CuNiRh (I4mm, #107), biaxially strained by +2% in the (001) plane by PBE (remark: doubtful) -> average in-plane stress (σ_xx + σ_yy)/2 (tensile > 0) 2.511 GPa
A15 CoV₃, biaxially strained by +1.6% in the (001) plane by PBEsol -> average in-plane stress (σ_xx + σ_yy)/2 (tensile > 0) 7.325 GPa